Formula  Space group  Functional  Minimum direct energy gap less the fundamental gap with the dielectric-dependent hybrid DD-r²SCANH [eV]
NaLuO<sub>2</sub>  R-3m, no. 166  DD-r2SCANH with spin-orbit coupling  0.00
KBa7Bi3Se3  R3  DD-r2SCANH with spin-orbit coupling  0.00
Zr<sub>2</sub>SnO<sub>6</sub>  P4<sub>2</sub>/mnm, no. 136  DD-r2SCANH with spin-orbit coupling  0.00
TlGa<sub>2</sub>(BO<sub>3</sub>)<sub>3</sub>  P-3c1, no. 165  DD-r2SCANH with spin-orbit coupling  0.40